Computed values

- hexagonal AgYO₂ (space group P6₃/mmc, no. 194), at 4 GPa: DFT-LDA volume 15.1 Å³ per atom